Simulation summary

| formula | symmetry | case | method | remark | isotropic ²⁷Al hyperfine coupling a [MHz] | axial ²⁷Al hyperfine coupling b (A∥ = a + 2b) [MHz] |
|---|---|---|---|---|---|---|
| α-aluminum(III) oxide | R3̄c, #167 | Hf–Hf defect pair (Hf_Al–Hf_Al), charge -1, spin 1/2, about Ci symmetry, nucleus: Al with 6 O at 1.74 to 2.05 Å, 3.34 Å from the atom with the most spin, mean of 2 alike | PBEsol on HSE06 geometries | the isotropic part lacks core polarization | 22.7 | 1.14 |
| aluminium nitride (AlN) | - | Sr-on-Al substitution (Sr_Al), charge 0, spin 1/2, about Cs symmetry, nucleus: Al with 4 N at 1.85 to 1.90 Å, 1.9 Å from the atom with the most spin, mean of 2 alike | r2SCAN on HSE06 geometries | the isotropic part lacks core polarization | -24.1 | 0.42 |